DFT results

According to EAM (force field), CoPd3Fe2 [Amm2] has a shear modulus (Hill average) of 46.78 GPa, a Young's modulus (Hill average) of 128.4 GPa, a Poisson's ratio (Hill average) of 0.372, a longitudinal speed of sound in a polycrystal of 4.742 km/s, a transverse speed of sound in a polycrystal of 2.140 km/s and an elastic Debye temperature of 303.5 K.

According to Stillinger-Weber (force field), Cd3S4Se3Zn4 [R3m] has a shear modulus (Hill average) of 36.17 GPa, a Young's modulus (Hill average) of 92.94 GPa, an elastic constant C11 of 121.4 GPa, an elastic constant C12 of 46.23 GPa, an elastic constant C13 of 45.32 GPa and an elastic constant C33 of 131.6 GPa.